Calculations on HfVN2 (space group Pmmn) with r²SCAN (remark: not the ground state; doubtful) yield an electronic DOS in a window of about ±0.2 eV centered on the Fermi energy of 0.576 states/eV per atom.